Simulation summary

Q: What does r²SCAN give for YAgCr2O8 (I-4, tetragonal)?
A: The Fröhlich coupling constant for electrons is 2.65, the large electron polaron binding energy is 126.6 meV, the Fröhlich hole–LO-phonon coupling constant α is 5.15, the large hole polaron binding energy is 256.4 meV, the mean longitudinal optical phonon energy ħω_LO is 46 meV and the high-frequency relative permittivity used in polaron modelling is 5.70.

Task: estimate the r²SCAN result for YbMg4S5 (R-3m, rhombohedral).
Answer: dω/dP of the highest-frequency Γ-point mode 5.30 cm⁻¹ per GPa, Gruneisen parameter of the highest-frequency Gamma-point phonon 1.05, pressure slope dν/dP of the highest-wavenumber Raman band 5.30 cm⁻¹ per GPa, min. mode Gruneisen parameter at Γ (wavenumbers over 50 cm⁻¹) 0.97, bulk modulus under hydrostatic pressure 76 GPa and maximum zone-center phonon frequency without the nonanalytic correction 386 cm⁻¹

Q: What does PBEsol give for LuMgRhPt (F-43m, cubic)?
A: The theoretical density is 12.20 g/cc and the density of states at the Fermi level is 0.50 per eV per atom.

Q: What does r²SCAN give for CaAg5P (I4/mmm, tetragonal)?
A: The resistivity ρ at 300 K is 25.2 micro-ohm cm.